| Formula | Symmetry | Functional | Result |
|---|---|---|---|
| FrNaCl2 | P4/nmm | r2SCAN+rVV10 | DOS effective mass m$_{d}$* of the conduction band 0.37 m_0; effective density of states for electrons at T = 300 K 5.7e+18 cm⁻³; E$_{CB2}$ − E$_{CB1}$ 0.98 eV; hole effective mass m$_{p}$* 2.5 m_0; effective hole mass for density of states calculations 12 m_0; hole effective density of states (Nv) at 300 K 1.1e+21 cm⁻³ |
| C$_{11}$H$_{11}$IN$_{2}$O$_{2}$ | P$\bar{1}$, No. 2 | r2SCAN+rVV10 | DOS effective mass m$_{d}$* of the conduction band 5.9 m_0; effective density of states for electrons at T = 300 K 3.6e+20 cm⁻³; E$_{CB2}$ − E$_{CB1}$ 0.10 eV; hole effective mass m$_{p}$* 3.2 m_0; effective hole mass for density of states calculations 5.7 m_0; hole effective density of states (Nv) at 300 K 3.4e+20 cm⁻³ |
| K$_{3}$NaOsO$_{6}$ | R$\bar{3}$c, No. 167 | r2SCAN | DOS effective mass m$_{d}$* of the conduction band 13 m_0; effective density of states for electrons at T = 300 K 1.2e+21 cm⁻³; E$_{CB2}$ − E$_{CB1}$ 0.02 eV; hole effective mass m$_{p}$* 12 m_0; effective hole mass for density of states calculations 16 m_0; hole effective density of states (Nv) at 300 K 1.7e+21 cm⁻³ |
| CsLaBeSe$_{3}$ | Cmcm, No. 63 | r2SCAN+rVV10 | DOS effective mass m$_{d}$* of the conduction band 0.83 m_0; effective density of states for electrons at T = 300 K 1.9e+19 cm⁻³; E$_{CB2}$ − E$_{CB1}$ 0.18 eV; hole effective mass m$_{p}$* 1.3 m_0; effective hole mass for density of states calculations 3.7 m_0; hole effective density of states (Nv) at 300 K 1.8e+20 cm⁻³ |
| PbMnPuO$_{6}$ | P$\bar{3}$1c, No. 163 | r2SCAN | DOS effective mass m$_{d}$* of the conduction band 12 m_0; effective density of states for electrons at T = 300 K 1.1e+21 cm⁻³; spacing of the two lowest conduction bands in the spin channel of the CBM 0.00 eV; exchange splitting between the conduction band minima of the two spin channels 0.67 eV; hole effective mass m$_{p}$* 11 m_0; effective hole mass for density of states calculations 11 m_0 |
| Pb4CdTe5 | I4/mmm | r2SCAN+rVV10 | DOS effective mass m$_{d}$* of the conduction band 0.21 m_0; effective density of states for electrons at T = 300 K 2.4e+18 cm⁻³; E$_{CB2}$ − E$_{CB1}$ 2.29 eV; hole effective mass m$_{p}$* 0.20 m_0; effective hole mass for density of states calculations 1.1 m_0; hole effective density of states (Nv) at 300 K 3e+19 cm⁻³ |
| KBi(SO$_{4}$)Cl$_{2}$ | P2$_{1}$2$_{1}$2$_{1}$, No. 19 | r2SCAN | DOS effective mass m$_{d}$* of the conduction band 5.1 m_0; effective density of states for electrons at T = 300 K 2.9e+20 cm⁻³; E$_{CB2}$ − E$_{CB1}$ 0.00 eV; hole effective mass m$_{p}$* 4.0 m_0; effective hole mass for density of states calculations 3.2 m_0; hole effective density of states (Nv) at 300 K 1.5e+20 cm⁻³ |
| K2Te2O7 | Imma | r2SCAN | DOS effective mass m$_{d}$* of the conduction band 0.49 m_0; effective density of states for electrons at T = 300 K 8.7e+18 cm⁻³; E$_{CB2}$ − E$_{CB1}$ 3.06 eV; hole effective mass m$_{p}$* 2.3 m_0; effective hole mass for density of states calculations 3.8 m_0; hole effective density of states (Nv) at 300 K 1.9e+20 cm⁻³ |